Simulation summary

(100) Al$_{2}$GaP$_{3}$ surface in I$\bar{4}$m2, no. 119, slab thickness = 7.7 Å by HSE06@PBE -> conduction band minimum below the vacuum level 4.04 eV
Ti$_{3}$Hf$_{2}$N$_{5}$ in I4/mmm, no. 139 by r²SCAN -> N(E) within ~0.4 eV of E$_{F}$ 0.384 states/eV per atom
Ga$_{2}$ScLuO$_{6}$ in P$\bar{3}$m1, no. 164 by PBEsol -> electron effective mass m* 0.35 m_0
(11$\bar{2}$0) TiZrN$_{2}$ surface in R$\bar{3}$m, no. 166, slab thickness = 9.3 Å by LDA -> E$_{surf}$ 2.99 J/m2